Calculated properties

Formula	Symmetry	Functional	Remark	Bulk modulus [GPa]
AtCl3	#36	rVV10	-	15
Si5Ge2CSn2	#8	GFN1-xTB (tight binding)	-	88
Li4Sr2AsPH2	#38	r²SCAN	-	41
Al5Ga3P4As4	Cm	GFN1-xTB (tight binding)	-	49
CsKI2O6	#6	GGA-PBEsol	-	25
Au2N4TeSe	#1	PET-OMat-S+D3(BJ) (machine-learned potential)	doubtful: it relaxed to a cell whose proportions differ from the given one's by over 8%	9
Ta2Co3Sn	#194	GGA-PBEsol	-	234
K2CdSnS4	#121	SevenNet-l3i5 (machine-learned potential)	-	20
Ba4Rh2AgAuN2	I4/mmm	GGA-PBEsol	-	66
CuRhF6	#163	GGA-PBEsol	-	59
BaV2F12	#1	PET-MAD-S 1.6+D3(BJ) (machine-learned potential)	-	17
TiVS3	#11	MACE-MPA-0 (machine-learned potential)	-	72
VMo	#129	MACE-MPA-0 (machine-learned potential)	-	257
YAsS	Pnma	GGA-PBEsol	-	91
Sr4BiTe2Br	I4/mmm	MACE-MPA-0+D3(BJ) (machine-learned potential)	-	36
SrY4Rh5	#123	GGA-PBEsol	-	102